Crystal; Functional; Remark; Highest occupied level vs. bulk VBM [eV]; Lowest unoccupied state energy referenced to the bulk conduction-band minimum [eV]
symmetric Σ17 (223) tilt boundary about [11̄0] in diamond-structured Si; r²SCAN; "from thin grains and few k-points, so it can be tenths of an eV off; a lower structure may exist; may depend on the cell's size"; -0.13; 0.06